Calculated properties

## tetragonal Zn2Ir4TiHf (I-4m2), under biaxial strain of -1.6% in the (001) plane
r2SCAN meta-GGA results
lattice constant a: 6.074 Å
lattice constant c: 12.84 Å
density: 15.79 g/cm³
mean distance to the nearest neighbour: 2.659 Å
shortest distance from Zn to its first shell of neighbours: 2.641 Å
longest distance from Zn to its first shell of neighbours: 3.291 Å

## fcc Cu
DFT (PBEsol) results
lattice constant a: 3.576 Å
density: 9.229 g/cm³
mean distance to the nearest neighbour: 2.529 Å
observed: a = 3.616 Å (fcc), density = 8.93 g/cm³ (cubic, 298 K)

## ZrZnPbAl (Pmmm), -0.8% biaxial strain in the (001) plane
r2SCAN meta-GGA results
lattice constant a: 4.148 Å
lattice constant b: 4.158 Å
lattice constant c: 4.525 Å
density: 8.315 g/cm³
mean distance to the nearest neighbour: 2.937 Å
shortest distance from Pb to its first shell of neighbours: 2.937 Å

## rhombohedral Be2BO3H (R-3c)
HSE06 hybrid DFT results
lattice constant a: 4.435 Å
lattice constant c: 23.47 Å
density: 1.939 g/cm³
mean distance to the nearest neighbour: 1.407 Å
shortest distance from Be to its first shell of neighbours: 1.457 Å
longest distance from Be to its first shell of neighbours: 1.615 Å

## orthorhombic InAuNi (Imma), +1.6% strain applied along the [010] axis
r2SCAN meta-GGA results
lattice constant a: 5.528 Å
lattice constant b: 6.751 Å
lattice constant c: 5.930 Å
density: 11.12 g/cm³
mean distance to the nearest neighbour: 2.637 Å
shortest distance from Au to its first shell of neighbours: 2.637 Å

## orthorhombic Al3InPSb3 (Pmm2)
DFT (PBEsol) results
lattice constant a: 4.296 Å
lattice constant b: 4.297 Å
lattice constant c: 12.14 Å
density: 4.388 g/cm³
mean distance to the nearest neighbour: 2.596 Å

## orthorhombic Zn3N2 (Fmmm), -3.6% strain applied along the [001] axis
r2SCAN meta-GGA results
lattice constant a: 4.419 Å
lattice constant b: 4.408 Å
lattice constant c: 11.78 Å
density: 6.490 g/cm³
mean distance to the nearest neighbour: 1.905 Å
shortest distance from Zn to its first shell of neighbours: 1.804 Å
observed: unstrained Zn3N2 (cubic D5_3 type, Ia-3): density = 6.22 g/cm³

## monoclinic Mo3Nb2Se10 (Cm), under biaxial strain of -2.4% in the (001) plane
r2SCAN+D3(BJ) results
lattice constant a: 12.64 Å
lattice constant b: 3.285 Å
lattice constant c: 15.09 Å
density: 6.955 g/cm³
mean distance to the nearest neighbour: 2.537 Å
shortest distance from Nb to its first shell of neighbours: 2.532 Å